Computed values

r2SCAN gives MnAu5Ni6 (#25) a net magnetic moment μ of 0.6 μ_B/atom.

BEEF-vdW predicts that Fe2PtCo4Ni2 (#12) has a net magnetic moment μ of 1.5 μ_B/atom.

r²SCAN+rVV10 predicts that a (0001) slab of ScFe6Ge4 (#166) (19.6 Å film) (remark: not the ground state) has a net magnetic moment μ of 1.4 μ_B/atom.

r2SCAN gives a (0001) slab of La3Co3Sb (#176) (4.2 Å film) a net magnetic moment μ of 0.0 μ_B/atom.

r²SCAN+rVV10 predicts that a (001) slab of Fe8Co2Si (#12) (11.9 Å film) has a net magnetic moment μ of 2.3 μ_B/atom.

PBEsol+SOC gives a (110) slab of Sc2FeIn (#123) (6.7 Å film) a net magnetic moment μ of 0.3 μ_B/atom.

r²SCAN0 predicts that Ba2CrF6 (Cmce) has a net magnetic moment μ of 0.4 μ_B/atom.

PBEsol gives a (110) slab of HfFe2Ge (#225) (12.5 Å film) (remark: doubtful) a net magnetic moment μ of 0.1 μ_B/atom.

WC gives a (001) film of CeSbTe (about 9 Å thick, with S for the outermost Te) a net magnetic moment μ of 0.2 μ_B/atom.

r2SCAN gives a (10-10) slab of Fe2Si (#189) (22.2 Å film) a net magnetic moment μ of 1.5 μ_B/atom.

HSE06 predicts that a thin film exposing the (001) face of Pb2RuBiO6 (about 8 Å thick (on the ordered crystal's own axes)) (remark: not the ground state) has a net magnetic moment μ of 0.3 μ_B/atom.

r2SCAN gives VPd5Cu4 (#123) a net magnetic moment μ of 0.2 μ_B/atom.

PBEsol predicts that a thin film exposing the (110) face of SrMnZrN3 (about 9 Å thick (on the ordered crystal's own axes)) has a net magnetic moment μ of 0.2 μ_B/atom.

HSEsol gives a (110) slab of CoNiCu3Al5 (#99) (6.2 Å film) a net magnetic moment μ of 0.1 μ_B/atom.

r2SCAN predicts that FeCo4Ni3 (#160) has a net magnetic moment μ of 1.5 μ_B/atom.

r2SCAN predicts that ThCr2Si2-type ErFe2Ge2 has a net magnetic moment μ of 1.5 μ_B/atom.

PBEsol gives SrCoGe2 (#166) a net magnetic moment μ of 0.1 μ_B/atom.

PBEsol gives the (001) surface of Ca3CrN3 (Cmcm) (10.0 Å film) a net magnetic moment μ of 0.1 μ_B/atom.

PBEsol gives Pu2Zn3Ga (#166) a net magnetic moment μ of 1.8 μ_B/atom.

BEEF-vdW gives a (001) slab of FeCo4Ni7 (#2) (12.0 Å film) a net magnetic moment μ of 1.2 μ_B/atom.

r2SCAN gives the (11-20) surface of Co4PtNi (P6/mmm) (6.0 Å film) a net magnetic moment μ of 1.5 μ_B/atom.

HSE06 predicts that a (11-20) slab of PdNiCu2 (#166) (5.2 Å film) has a net magnetic moment μ of 0.2 μ_B/atom.

HSE06 predicts that Hf5VAg4 (#65) has a net magnetic moment μ of 0.0 μ_B/atom.

GAM predicts that a (100) slab of Mn3Ga2Al (#65) (7.6 Å film) has a net magnetic moment μ of 1.7 μ_B/atom.